UAs₂O₆ in P-3m1, No. 164 | r²SCAN | ρ_calc 7.526 g cm⁻³ | average nearest-neighbor distance ⟨dNN⟩ 2.000 Å | a-axis lattice constant 3.800 Å | unit-cell edge length c 8.539 Å | As-site bond length averaged over the 7 nearest neighbours 2.271 Å